Calculations on RuI2 adsorbed on Ru(0001) with rev-vdW-DF2 (remark: this method missed its lab check) yield a formation energy (against Ru(s), HI(g) and H2(g)) of -3.23 eV.
With rev-vdW-DF2, we obtain for BH2* on Br-precovered Mo(110), 6.2 Br nm⁻² (1.12 nm² of surface per periodic cell) (remark: this method missed its lab check on clean surfaces) a formation energy (against BH3(g) and H2(g)) of -1.97 eV and a change in adsorption energy from the clean surface (positive if weaker) of 0.50 eV.
Calculations on a peroxide defect formed by hole self-trapping (charge state +2) in a-InGaZnO4 (cooling rate 3 K/ps) (on atoms within a few Å of an O site at the top of the valence band, originally bonded to Zn at 1.89 Å, Zn at 1.94 Å, Zn at 1.99 Å, Zn at 2.10 Å, Fermi level at the conduction band minimum, against the perfect film) with HSE06 (relaxed in HSE06) (remark: a learned potential made the glass; not checked against measurements, and a related check on crystals missed; one site in one model) yield a formation energy (charge +2) of 2.96 eV.